the loss of one H atom from adsorbed C2H5 to the Cu(111) surface, leaving C2H4* and H* was studied in harmonic transition-state theory on optB88-vdW//rev-vdW-DF2 (remark: the same calculation in rev-vdW-DF2 missed its lab check on barriers), where its decadic logarithm of the forward rate coefficient in s⁻¹ at 200 °C equals 5.4, its decadic logarithm of the forward rate coefficient in s⁻¹ at 300 °C equals 6.7, its decadic logarithm of the forward rate coefficient in s⁻¹ at 400 °C equals 7.6 and its log10 k_b (s⁻¹ per site, unit coverages) at 300 °C equals 6.9.